At the HSE06-D3(BJ)//r²SCAN+rVV10 with a ωB97M-V cluster correction level, the reaction Si(SiH3)4(g) → Si(SiH3)3* + SiH3* (dissociative adsorption) at two bonded surface atoms (bare Si and bare Si) on silicon (110) passivated with hydrogen except at the sites involved (simulation cell of area 1.25 nm²) (remark: not checked against measurements) shows an E(pre-reaction complex) − E(surface) − E(gas-phase reactant) of -0.83 eV and an E_rxn of the product vs. separated reactants of -2.55 eV.
According to RPBE//r²SCAN+rVV10, the reaction O-H* + WF6 → O-WF5* + HF (first ligand exchange) on α-cristobalite SiO2(101) surface with OSiMe3 and OH densities of 2.4 and 2.4 nm⁻² (simulation cell of area 1.63 nm²) (remark: not checked against measurements) has an E(pre-reaction complex) − E(surface) − E(gas-phase reactant) of 0.72 eV, a reaction energy from separated reactants to separated products of 1.08 eV, an energy of reaction ΔEr at the most favourable site studied (reactants and products both separated) of 1.00 eV, a ΔE (separated reactants → adsorbed products, before desorption) of 1.03 eV and a desorption energy E_des of the gaseous product of 0.05 eV.
According to rev-vdW-DF2//r²SCAN+rVV10, the reaction O-H* + SnCl4 → O-SnCl3* + HCl (first ligand exchange) on hydroxylated monoclinic HfO2(-111), with 2.3 terminal OH and 2.3 bridging OH per nm² (simulation cell of area 1.31 nm²) (remark: not checked against measurements) has an E(pre-reaction complex) − E(surface) − E(gas-phase reactant) of -1.71 eV, a reaction energy from separated reactants to separated products of -0.56 eV, an energy of reaction ΔEr at the most favourable site studied (reactants and products both separated) of -0.72 eV, a ΔE (separated reactants → adsorbed products, before desorption) of -1.16 eV and a desorption energy E_des of the gaseous product of 0.60 eV.
According to RPBE//r²SCAN+rVV10, the reaction B2H6(g) → BH3* + BH3(g) (dissociative adsorption) at the two atoms of one dimer (bare Ge and bare Ge) on otherwise H-covered Ge(001)-(2×1) with an in-plane strain of +1.5% (surface supercell of 2.64 nm²) (remark: not checked against measurements) has an adsorption energy before reaction, E(adsorbed) − E(separated) of 0.14 eV, a reaction energy from separated reactants to separated products of 1.34 eV and an energy of reaction from isolated reactants to isolated products, at the best site identified of 0.98 eV.
At the HSE06-D3(BJ)//r²SCAN+rVV10 with a CCSD(T) cluster correction level, the etch step (*N)2(*NH)Si(OCH3) + H2O(g) → (*N)2(*NH)Si(OH) + CH3OH(g) (H2O replacing OCH3) on (0001) surface of β-Si3N4 terminated by NH2 (6.0 nm⁻²) and NH (6.0 nm⁻²) (in-plane cell area of 1.50 nm²) (remark: not checked against measurements) shows an E_ads = E(surface + reactant) − E(surface) − E(reactant) of -0.47 eV, a reaction energy from separated reactants to separated products of -0.20 eV, an energy of the adsorbed products relative to the separated reactants of -0.76 eV and a desorption energy of the gas-phase product of 0.56 eV.
At the rev-vdW-DF2//r²SCAN+rVV10 level, the etch step F2(g) → 2 F (together on a further Si), with the surface's Ge-Si and Si-F parted, and Ge-F formed (the first reaction of F2 near the Ge-Si back bond of (*Si)GeF3; once the site has reacted with 2 F2) on Si0.5Ge0.5(100)(2×1) with one F per dimer atom (near the site: one Si atom starts bonded to Si at 2.35, Si at 2.37, Si at 2.37, Ge at 2.38 Å, 1.22 nm² cell) (remark: not checked against measurements; one random arrangement of the alloy) shows an E_ads of the reactant prior to reaction (more negative = stronger binding) of -0.10 eV and a reaction energy with the separated reactants as the zero of energy of -6.51 eV.
At the RPBE//r²SCAN+rVV10 level, the etch step (*C)2(*CH)CH + OH(g) → (*C)2(*CH)C• + H2O(g) (OH• taking H) on diamond(100)(2×1) with each dimer atom capped by one H (cell area 1.01 nm²) (remark: not checked against measurements) shows an E_ads of the reactant prior to reaction (more negative = stronger binding) of -0.31 eV, a reaction energy from the separated reactants to the separated products of -0.78 eV, a reaction energy before product desorption, relative to the separated reactants of -0.88 eV and a desorption energy (E_des) of the gas-phase product of 0.10 eV.
At the RPBE//r²SCAN+rVV10 level, the reaction As(CH3)3(g) → As(CH3)2* + CH3* (dissociative adsorption; As(CH3)2 goes to the P atom and CH3 to the In atom) at two bonded surface atoms (bare In and bare P) on clean InP(110) (1.47 nm² cell) (remark: not checked against measurements) shows an E(pre-reaction complex) − E(surface) − E(gas-phase reactant) of -0.26 eV and an E_rxn of the product vs. separated reactants of -0.01 eV.
According to HSE06-D3(BJ)//r²SCAN+rVV10, the ligand transfer F* + In(CH3)3 → CH3* + InF(CH3)2, which hands CH3 to a top Hf atom (originally bonded to 6 F) on (100) HfF4 (cell area 1.52 nm²) (remark: not checked against measurements) has an E_ads of the reactant prior to reaction (more negative = stronger binding) of -0.93 eV, a reaction energy from the separated reactants to the separated products of 0.97 eV, a reaction energy before product desorption, relative to the separated reactants of -0.94 eV and a desorption energy (E_des) of the gas-phase product of 1.91 eV.
At the RPBE//r²SCAN+rVV10 level, the ligand transfer F* + AlH(CH3)2 → H* + AlF(CH3)2, which hands H to a top Zr atom (originally bonded to 5 F and 3 O) on m-ZrO2(-111) fluorinated to 18.0 F per nm² (cell area 1.33 nm²) (remark: not checked against measurements; the starting site has a lower form; the surface is metastable, as it has a lower form) shows an E_ads of the reactant prior to reaction (more negative = stronger binding) of -0.57 eV, a reaction energy before product desorption, relative to the separated reactants of -0.31 eV and a ΔEr between separated reactants and separated products, surface in its lowest-lying structure found of -0.51 eV.
According to RPBE//r²SCAN+rVV10, the reaction O-In(acac)2* + H2O → O-In(OH)(acac)* + Hacac (co-reactant's ligand exchange; following O-H* + In(acac)3 → O-In(acac)2* + Hacac; the grafted In is bonded to one O and one OH of the surface) on rutile SnO2(110), hydroxylated with 4.7 terminal OH/nm² and 4.7 bridging OH/nm² (surface supercell of 1.29 nm²) (remark: not checked against measurements; sensitive to the slab's thickness) has an adsorption energy before reaction, E(adsorbed) − E(separated) of -0.27 eV and an energy of reaction from isolated reactants to isolated products, at the best site identified of -0.30 eV.